Calculated properties

a-SiO2 (4.1 OH/nm²), band of the rock of CH3 bonded to C (mixed with the rock of CH3 bonded to N; the lower in wavenumber of 2 such; one mode per cell) at the reacting site after the step O-H* + (O)2Hf(NEtMe)2* → (O)3Hf(NEtMe)* + HNEtMe (earlier: Hf(NEtMe)4 binds at O-H and loses NEtMe as HNEtMe, then the grafted group loses NEtMe as HNEtMe to another O-H), slab model with a cell area of 1.5 nm² / r2SCAN+rVV10 (remark: such values missed their lab check in r2SCAN+rVV10; one small patch, and a learned potential made the glass; the product may have lower forms) / ω_harm 1104 cm⁻¹